When a free-standing (111) slab of polar orthorhombic (Pca21) ZrO2 with 8 cation layers (polar c axis, optimized in-plane lattice constants, as-cut surface areas used, unpassivated) is calculated with one-shot HSE06 on r2SCAN+rVV10 orbitals and geometries (remark: not checked against measurements; includes the effect of the field from its faces' net charge), the excess energy per surface area (mean of both faces, relative to the crystal) is 1.302 J/m² and the energy relative to the bulk monoclinic (P21/c) phase is 294.9 meV per cation.

When a free-standing (101) film of 6 cation layers cut from polar orthorhombic (Pmn21) HfO2 (indexed on a 3.4 × 5.1 × 3.8 Å cell, with 1 × (OH⁻ added on the positive face and H⁺ added on the negative face) per 26 Å² cell, faces named by its polarization as cut) is calculated with PBEsol on r2SCAN+rVV10 geometries (remark: not checked against measurements; the film left that phase as it relaxed, and what it became depends on the search), the excess energy per surface area (mean of both faces, relative to the crystal and free H2O at 0 K) is 1.251 J/m² and the energy relative to the bulk monoclinic (P21/c) phase and free H2O at 0 K is 455.2 meV per cation.